Calculated properties

1. clean Si(001)-(2×1) surface with a nearby Sn atom in the nearest equivalent top site without a bond to the reaction site, reaction PH3(g) → PH2* + H* (dissociative adsorption) at the two atoms of one dimer (bare Si and bare Si), cell cross-section 2.36 nm² parallel to the surface: rev-vdW-DF2//r2SCAN+rVV10 (remark: r2SCAN+rVV10 missed its lab check on barriers) ETS − E(separated reactants) -0.39 eV, reverse reaction barrier 1.70 eV